Simulation summary

With OFR2, we obtain for Ba2 Mn1 O2 S4 Sr1 (I4/mmm, #139) (remark: doubtful: it includes the strain energy of another functional's geometry) an energy of mixing from Ba2SrMnO6 and Ba2SrMnS6 in the Fm-3m structure of 13.52 meV/atom.